Simulation summary

compound; symmetry; system; theory; remark; result
cubic Ga7AlAs8; F-43m; Mo_Ga, ordered alloy, Wyckoff position 4a, coordinated by 4 As at an average distance of 2.46 Å; DD-RSH-CAM; -; emission width at 300 K (hole capture at charge 0) 0.24 eV
a 5-atom Co cluster on bare Si(100), with buckled dimers (p(2×2)); -; lowest form found, unreacted with the surface; r²SCAN+rVV10; "this method missed its lab check; an atom lies within the surface; rests on an intact structure that is metastable against reacting with the surface; the reference is hcp Co, though this method puts fcc lower"; energy per atom relative to the bulk metal 0.59 eV
amorphous gallium-zinc oxide (1:1 Ga:Zn); -; "Ga atom (bonded to 5 O; 3.89 Å from the defect) at an O vacancy holding one H (charge -1; as H on metal; the missing O was bonded to 2 Ga and 1 Zn; nearest metals Zn at 1.7 Å, Ga at 1.9 Å, Zn at 2.5 Å, Zn at 3.0 Å and Ga at 3.1 Å)"; r²SCAN; "not checked against measurements; a learned potential made the glass; metals trap two of the electrons; includes a lasting rearrangement of the glass; without the cell's charged background, about 0.2 eV higher per unit of positive charge; with the core hole its sign may differ"; "initial-state Ga 1s binding-energy shift (relative to its element's mean in the defect-free film) 0.08 eV; initial-state Ga 1s binding-energy shift (relative to the same atom without the defect) 0.18 eV"
bulk solid phase of ScF3; Pm-3m; etch reaction ScF3(s) + 3 HNMe2(g) → Sc(NMe2)3(g) + 3 HF(g); rev-vdW-DF2//r²SCAN+rVV10; only r2SCAN+rVV10 has a lab check's verdict; overall reaction energy per atom removed 7.22 eV